First-principles data

| Compound | Space group | System | Method | Result |
|---|---|---|---|---|
| BaSrCa2Sb2O | I4mm | at 300 K | r²SCAN+rVV10 | median speed (heat carriers along the best direction) 2.1 km/s; median lifetime (heat carriers along the best direction) 14 ps |
| dolomite-type BaSnB2O6 | - | at T = 300 K | r²SCAN | median speed (heat carriers along the best direction) 2.2 km/s; median lifetime (heat carriers along the best direction) 9.9 ps |
| tungsten telluride (WTe2) | Pmn2_1 | at T = 300 K | r²SCAN+rVV10 | median speed (heat carriers along the worst direction) 1.1 km/s; median lifetime (heat carriers along the worst direction) 140 ps |
| SrSi2O5 | Cmce | at 600 K | r²SCAN | median speed (heat carriers along the best direction) 2.9 km/s; median lifetime (heat carriers along the best direction) 1.1 ps |
| GaInAu2O6 | C2/c | at T = 300 K | r²SCAN | median speed (heat carriers along the worst direction) 1.4 km/s; median lifetime (heat carriers along the worst direction) 4.8 ps |
| chromium difluoride (CrF2) | P2_1/c | at T = 300 K | r²SCAN+U | median speed (heat carriers along the best direction) 2.3 km/s; median lifetime (heat carriers along the best direction) 2.6 ps |
| OsY4Br4 | C2/c | at T = 600 K | r²SCAN+rVV10 | median speed (heat carriers along the best direction) 1.6 km/s; median lifetime (heat carriers along the best direction) 4.4 ps |
| Dy2OS2 | Pnma | at T = 600 K | r²SCAN | median speed (heat carriers along the best direction) 1.8 km/s; median lifetime (heat carriers along the best direction) 4.6 ps |
| terbium metaborate (TbB3O6) | Pbcn | at T = 600 K | r²SCAN | median speed (heat carriers along the best direction) 2.9 km/s; median lifetime (heat carriers along the best direction) 0.65 ps |
| AlSiS | R-3m | at 600 K | r²SCAN+rVV10 | median speed (heat carriers along the worst direction) 2.0 km/s; median lifetime (heat carriers along the worst direction) 35 ps |
| NbNaSeS | P6_3mc | at T = 300 K | r²SCAN | median speed (heat carriers along the best direction) 2.3 km/s; median lifetime (heat carriers along the best direction) 11 ps |
| ordered SnTe0.5Se1.5 | Pm | at T = 300 K | r²SCAN+rVV10 | median speed (heat carriers along the worst direction) 1.1 km/s; median lifetime (heat carriers along the worst direction) 51 ps |
| Sr2Sb2O5 | Pnma | at T = 600 K | r²SCAN | median speed (heat carriers along the worst direction) 1.6 km/s; median lifetime (heat carriers along the worst direction) 7.7 ps |
| PbGeP2O8 | C2/c | at T = 300 K | r²SCAN | median speed (heat carriers along the best direction) 1.8 km/s; median lifetime (heat carriers along the best direction) 0.88 ps |
| RhScBa3O6 | R-3c | at T = 600 K | r²SCAN | median speed (heat carriers along the best direction) 2.3 km/s; median lifetime (heat carriers along the best direction) 2.8 ps |
| PbCdOCl2 | P21/c | at 300 K | r²SCAN | median speed (heat carriers along the worst direction) 0.93 km/s; median lifetime (heat carriers along the worst direction) 16 ps |